First-principles data

1. 180°-twisted heterobilayer of CdCl2 atop SnSe2 with the stacking sequence AbC BaC, sites lettered from the bottom, anions in capitals, strained to a common lattice: optB86b-vdW (remark: not checked against measurements) electrostatic potential step (vacuum above minus below) 67.5 mV, interlayer shear mode of rigid layers 15.1 cm-1, interlayer breathing mode of rigid layers 28.5 cm-1